Calculated properties

Q: What does PBEsol give for a neutral S vacancy (next to 3 Cd and 1 Zn) in Cd4Zn2S3Te3 (P1) (24-atom cell, from the pure elements)?
A: The formation enthalpy is 2.9 eV.

Q: What does PBEsol give for V$_{\mathrm{Ru}}^{0}$ in WRuGe$_{2}$ (Fm$\bar{3}$m, No. 225) (32-atom supercell, elemental reference states)?
A: The formation enthalpy is 1.5 eV.

Task: estimate the LDA result for Ca$_{\mathrm{i}}^{0}$ in Ca$_{2}$AgGa$_{3}$Al$_{4}$ (P$\bar{4}$m2, No. 115) (30-atom supercell, elemental reference states) (remark: doubtful: it includes the strain energy of another functional's geometry).
Answer: formation enthalpy 1.9 eV

Task: estimate the LDA result for V$_{\mathrm{In}}^{0}$ (next to 1 Al, 4 In and 7 Mg) in Mg$_{5}$In$_{6}$Al (Immm, No. 71) (36-atom supercell, elemental reference states) (remark: doubtful: it includes the strain energy of another functional's geometry).
Answer: formation enthalpy 0.8 eV

Task: estimate the PET-MAD-S 1.6 (machine-learned potential) result for Al$_{\mathrm{i}}^{0}$ in Al$_{3}$N$_{2}$As (P3m1, No. 156) (48-atom supercell, elemental reference states).
Answer: formation enthalpy 3.2 eV

Task: estimate the mBEEF result for Mg$_{\mathrm{Sr}}^{0}$ in SrMgAgAl$_{2}$ (Imm2, No. 44) (25-atom supercell, elemental reference states) (remark: doubtful: it includes the strain energy of another functional's geometry).
Answer: formation enthalpy 1.8 eV

Q: What does PBEsol+D3(BJ) give for O$_{\mathrm{i}}^{0}$ in Sr$_{3}$GeO (Imma, No. 74) (30-atom supercell, elemental reference states) (remark: doubtful: it includes the strain energy of another functional's geometry)?
A: The formation enthalpy is -4.1 eV.

Q: What does HSE06 give for a neutral Pb-on-Ta antisite in K3Ta2PbO9 (P-3m1) (30-atom cell, from the pure elements) (remark: doubtful: it includes the strain energy of another functional's geometry)?
A: The formation enthalpy is 11.3 eV.

Task: estimate the r2SCAN result for V$_{\mathrm{Ta}}^{0}$ (11-fold site) in a sheet of Ta$_{2}$Te$_{3}$ (Ta-rich limit, 30-atom supercell).
Answer: formation enthalpy 1.4 eV

Task: estimate the r2SCAN result for B$_{\mathrm{i}}^{0}$ in SrPd$_{4}$Si$_{2}$ (P4$_{2}$/mnm, No. 136) (28-atom supercell, elemental reference states).
Answer: formation enthalpy 1.2 eV

Q: What does optB88-vdW give for Sb$_{\mathrm{i}}^{0}$ in YSb$_{4}$Te$_{7}$ (P$\bar{3}$m1, No. 164) (36-atom supercell, elemental reference states) (remark: doubtful: it includes the strain energy of another functional's geometry)?
A: The formation enthalpy is 1.6 eV.

Q: What does PBEsol give for V$_{\mathrm{Ga}}^{0}$ (12-fold site) in ZrFeGa$_{5}$ (P4/mmm, No. 123) (28-atom supercell, elemental reference states)?
A: The formation enthalpy is 1.0 eV.

Task: estimate the r²SCAN+SOC result for Sn$_{\mathrm{In}}^{0}$ (10-fold site) in Ba$_{2}$Sr$_{3}$In$_{5}$Sn (P$\bar{6}$m2, No. 187) (33-atom supercell, elemental reference states) (remark: doubtful: it includes the strain energy of another functional's geometry).
Answer: formation enthalpy -0.2 eV

Q: What does HSE06 give for a neutral Mo-on-Ru antisite (8-fold site) in Mo2Ru4CuAl (R-3m) (32-atom cell, from the pure elements) (remark: doubtful: it includes the strain energy of another functional's geometry)?
A: The formation enthalpy is 1.1 eV.

Q: What does BEEF-vdW give for V$_{\mathrm{Zn}}^{0}$ in Ni$_{3}$Zn (I4/mmm, No. 139) (Ni-rich limit, 32-atom supercell) (remark: doubtful: it includes the strain energy of another functional's geometry)?
A: The formation enthalpy is 1.4 eV.

Task: estimate the HSE06 result for V$_{\mathrm{Al}}^{0}$ (site 5 of 5) in Ga$_{2}$Al$_{5}$P$_{5}$As$_{2}$ (Cm, No. 8) (28-atom supercell, elemental reference states) (remark: doubtful: it includes the strain energy of another functional's geometry).
Answer: formation enthalpy 5.7 eV

Q: What does PBEsol give for Ta$_{\mathrm{Nb}}^{0}$ in ordered Ta$_{0.5}$Nb$_{0.5}$Ge$_{2}$ (C2/m, No. 12) (48-atom supercell, elemental reference states)?
A: The formation enthalpy is 0.3 eV.

Task: estimate the PET-OMat-S (machine-learned potential) result for V$_{\mathrm{Si}}^{0}$ (14-fold site) in HfMoSi$_{4}$ (P4/mmm, No. 123) (24-atom supercell, elemental reference states) (remark: doubtful: a label or description may not fit the structure that was computed).
Answer: formation enthalpy 2.2 eV

Task: estimate the PBEsol result for V$_{\mathrm{P}}^{0}$ in In$_{2}$Ga$_{2}$PSb$_{3}$ (P3m1, No. 156) (32-atom supercell, elemental reference states).
Answer: formation enthalpy 2.1 eV

Task: estimate the r2SCAN result for a neutral Zn-on-Pt antisite in PtCu3Zn4 (Pmma) (32-atom cell, from the pure elements).
Answer: formation enthalpy 1.2 eV

Task: estimate the PBEsol result for V$_{\mathrm{Sc}}^{0}$ in Sc$_{4}$Ru$_{3}$Co (I4/mmm, No. 139) (32-atom supercell, elemental reference states).
Answer: formation enthalpy 5.0 eV

Q: What does r²SCAN+D4 give for a neutral potassium-on-rubidium antisite in AgKRbP (P21/m) (32-atom cell, from the pure elements)?
A: The formation enthalpy is 0.0 eV.

Task: estimate the BEEF-vdW result for Fe$_{\mathrm{Co}}^{0}$ (site 3 of 3) in Fe$_{13}$Co$_{3}$ (P4/mmm, No. 123) (Fe-rich limit, 32-atom supercell) (remark: doubtful: it includes the strain energy of another functional's geometry).
Answer: formation enthalpy 0.0 eV

Q: What does r2SCAN give for a neutral Si vacancy (next to 2 Co, 2 Ir and 1 Si) in La2Ir3CoSi4 (P-4m2) (30-atom cell, from the pure elements)?
A: The formation enthalpy is 3.4 eV.

Task: estimate the PBEsol result for a neutral Ti vacancy in Lu2TiO5 (C2/c) (32-atom cell, from the pure elements) (remark: doubtful: the cell's symmetry or starting geometry may have kept it from a lower structure).
Answer: formation enthalpy 15.2 eV

Q: What does PBEsol give for V$_{\mathrm{Ru}}^{0}$ (next to 3 Mo, 3 Ni and 6 Ru) in MoRu$_{3}$Ni$_{4}$ (Cm, No. 8) (24-atom supercell, elemental reference states)?
A: The formation enthalpy is 1.8 eV.

Task: estimate the HSE06 result for a neutral Ge-on-Te antisite in Sc10Ge3Te3 (P-62m) (32-atom cell, from the pure elements) (remark: doubtful: it includes the strain energy of another functional's geometry).
Answer: formation enthalpy -0.1 eV

Q: What does PET-MAD-S 1.6+D3(BJ) (machine-learned potential) give for a neutral Zr-on-Hf antisite in HfZrSSe3 (P-3m1) (48-atom cell, from the pure elements)?
A: The formation enthalpy is -0.1 eV.

Q: What does PET-OMAD-S (machine-learned potential) give for P$_{\mathrm{Se}}^{0}$ (site 6 of 6) in YTlP$_{2}$Se$_{6}$ (P2$_{1}$, No. 4) (40-atom supercell, elemental reference states)?
A: The formation enthalpy is 1.5 eV.

Q: What does WC give for V$_{\mathrm{Fe}}^{0}$ (site 2 of 4) in Fe$_{7}$Ni (R$\bar{3}$m, No. 166) (Fe-rich limit, 32-atom supercell) (remark: doubtful: it includes the strain energy of another functional's geometry)?
A: The formation enthalpy is 2.0 eV.

Task: estimate the r2SCAN result for Ge$_{\mathrm{i}}^{0}$ in hexagonal Nb$_{5}$Ge$_{3}$ (Ge-rich limit, 32-atom supercell).
Answer: formation enthalpy -0.9 eV

Q: What does GAM give for V$_{\mathrm{Pt}}^{0}$ in PtAu$_{3}$Ag$_{4}$ (P$\bar{1}$, No. 2) (32-atom supercell, elemental reference states) (remark: doubtful: it includes the strain energy of another functional's geometry)?
A: The formation enthalpy is 1.0 eV.